DFT results

We ran r2SCAN+SOC on substitutional W on the Zr site in Zr-Ni-Zn compound Zr2NiZn3 (space group P6_3/mmc, no. 194) (1/12 substitution) and found that its ΔE_sub is 1.58 eV.
When substitutional Fe on the Ni site in Co-Ni-Sn compound CoNi2Sn4 (space group R-3m, no. 166) (1/8 substitution) is calculated with SOGGA (remark: doubtful: it includes the strain energy of another functional's geometry), the ΔE_sub is 0.84 eV.
When Cl substituting for S (site 1 of 2) in CdS (space group Pmmn) (1 in 12) is calculated with DFT-r2SCAN, the ΔE_sub is 0.92 eV.
We ran SevenNet-0 (machine-learned potential) on substitutional Se on the S site in Sc2SbS (space group R-3m, no. 166) (1/7 substitution) and found that its ΔE_sub is 0.32 eV.
When substitutional Si on the C site in hafnium zirconium carbide Hf4ZrC4 (space group I4/m, no. 87) (1/16 substitution) is calculated with PET-OMat-S (machine-learned potential), the ΔE_sub is 2.83 eV.
We ran DFT-HSE06 on substitutional N on the C site (next to 2 Hf, 3 Ta and 1 V) in hafnium tantalum vanadium carbide HfTa4VC4 (space group P2/m, no. 10) (1/16 substitution) and found that its ΔE_sub is -1.03 eV.
We ran DFT-PBEsol on substitutional Pb on the Ga site (next to 3 As and 1 P) in Ga7P4As3 (space group Imm2, no. 44) (1/14 substitution) and found that its ΔE_sub is 2.00 eV.
When substitutional Li on the Cu site in Ca-Cu compound Ca4Cu (space group P-1, no. 2) (1/6 substitution) is calculated with r2SCAN+SOC (remark: doubtful: it includes the strain energy of another functional's geometry), the ΔE_sub is 0.34 eV.